DFT results

1. the gas-phase reaction Al(iPr)3 → AlH(iPr)2 + propene: transition-state theory on r2SCAN-D4//PBE0-D3(BJ) (remark: not checked against measurements; the saddle lies below the separated products) common logarithm of the unimolecular rate coefficient in the high-pressure limit (s⁻¹), 200 °C 1.4, common logarithm of the unimolecular rate coefficient in the high-pressure limit (s⁻¹), 300 °C 3.3, common logarithm of the unimolecular rate coefficient in the high-pressure limit (s⁻¹), 400 °C 4.7
2. monoclinic (P21/c) HfO2 with Y on 12.5% of the cation sites and compensating vacancies on 3.12% of the O sites, with the dopants clustered on neighbouring sites, stress-free, Hf28Y4O62 cell: hybrid DFT (HSE06) (remark: not checked against measurements) orientationally averaged ε∞ 4.14